When a C atom (in a molecule with no bond to the surface; bonded to 3 H and C; one of 4 alike) of intact adsorbed SiH3(NiPr2) on α-cristobalite SiO$_2$(101) surface with 4.9 single silanol groups per nm² (coverage 0.61 per nm²) is calculated with PBEsol ΔSCF on r2SCAN+rVV10 geometries (remark: not checked against measurements), the C 1s CLS vs. the C site with 3 H and one C as bonded neighbors in gas-phase SiH$_3$(NiPr$_2$) is 0.02 eV.